First-principles data

With GGA-PBEsol, we obtain for Cl segregant at the Σ3 (111)[1-10] STGB in bcc Mo (one solute atom per 0.69 nm²) (remark: only its sign in r2SCAN was checked against measurements) a free-surface minus interface segregation energy per solute atom (Rice-Wang, negative = embrittling), with the solute at its as-cleaved surface site of -3.48 eV. Calculations on chlorine at the Σ17 (410)[001] symmetric tilt boundary in face-centered cubic copper (one solute atom per 0.79 nm²) with GGA-PBEsol (remark: only its sign in r2SCAN was checked against measurements) yield a Rice-Wang strengthening energy per solute atom (positive = strengthening, negative = embrittling), solute in its most stable site on either fracture surface of -2.84 eV.